First-principles data

| Formula | Symmetry | Functional | Remark | Enthalpy of formation [eV atom⁻¹] |
|---|---|---|---|---|
| tetragonal InGa2AsSb2 | No. 119 | r²SCAN | - | -0.25 |
| rhombohedral Ni3Sn2Pb | No. 155 | r2SCAN+rVV10 | - | -0.14 |
| TlBiSTe | R3m | HSE | - | -0.37 |
| orthorhombic ScGa2N3 | No. 44 | RPA@r2SCAN | - | -0.92 |
| rhombohedral Sb3GaS3Se3 | No. 146 | DFT-LDA | - | -0.24 |
| triclinic Al4Se4BrClI2 | No. 1 | HSE06+D3(BJ) | - | -1.12 |
| InSc | P4/mmm | PET-OMat-S (machine-learned potential) | - | -0.44 |
| tetragonal Sr2SeF2 | No. 139 | PET-MAD-S 1.6 (machine-learned potential) | - | -3.48 |
| YAgSe2 | C2/m | r2SCAN+D3(BJ)-ATM | doubtful: it includes the strain energy of another functional's geometry | -1.43 |
| monoclinic CuGaSeS | No. 9 | PET-OMAD-S (machine-learned potential) | - | -0.53 |
| orthorhombic WRuRhPt | No. 47 | optB88-vdW | - | -0.19 |
| TiW5 | P-3m1 | HSE | - | -0.05 |
| monoclinic Zr2TaC2 | No. 15 | GGA-PBEsol | - | -0.78 |
| tetragonal LaTi2SnC | No. 123 | r²SCAN | - | -0.37 |
| monoclinic InGa2AlP4 | No. 6 | GGA-PBEsol | - | -0.38 |
| cubic TiCuCoAl | No. 216 | DFT-LDA | - | -0.47 |